First-principles data

- In$_2$La$_5$Si (Pbam): r2SCAN mean Bader charge (La) 1.04 e, mean Bader charge (In) -1.63 e, mean Bader charge (Si) -1.96 e
- F$_{14}$Ga$_3$Na$_5$ (P2$_1$/c): r2SCAN mean Bader charge (Na) 0.92 e, mean Bader charge (Ga) 2.20 e, mean Bader charge (F) -0.80 e
- Cu$_2$GeMnTe$_4$ (I$\bar{4}$2m): r²SCAN+rVV10 mean Bader charge (Cu) 0.21 e, mean Bader charge (Mn) 0.94 e, mean Bader charge (Ge) 0.43 e, mean Bader charge (Te) -0.44 e
- Tl3UF7 (Cm): r²SCAN+U mean Bader charge (Tl) 0.88 e, mean Bader charge (U) 2.86 e, mean Bader charge (F) -0.78 e
- Rh$_4$Sr$_3$Zn$_4$ (I$\bar{4}$3m): r2SCAN mean Bader charge (Sr) 1.35 e, mean Bader charge (Rh) -0.85 e, mean Bader charge (Zn) -0.16 e
- BiTcO4F (C2/m): r2SCAN mean Bader charge (Bi) 2.19 e, mean Bader charge (Tc) 2.41 e, mean Bader charge (O) -0.96 e, mean Bader charge (F) -0.75 e
- Rb7Au4Br (Cm): r2SCAN mean Bader charge (Rb) 0.73 e, mean Bader charge (Au) -1.05 e, mean Bader charge (Br) -0.88 e
- N$_6$TaY$_5$ (C2/m): r2SCAN mean Bader charge (Y) 1.86 e, mean Bader charge (Ta) 2.34 e, mean Bader charge (N) -1.94 e